{"compound": "iron monosilicide", "space_group": "Pm-3m, no. 221", "system": "As_Si center, 1 out of 16", "method": "HSE06", "DOS within ~0.4 eV of E_F [states/eV per atom]": 0.108}
{"compound": "(10-10) CoFe2 surface", "space_group": "P-3m1, no. 164", "system": "thickness t = 10.3 Å", "method": "PBEsol", "DOS within ~0.2 eV of E_F [states/eV per atom]": 0.682, "degree of spin polarisation around E_F [%]": -38.17, "largest atomic spin magnetic moment [μ_B]": 2.865}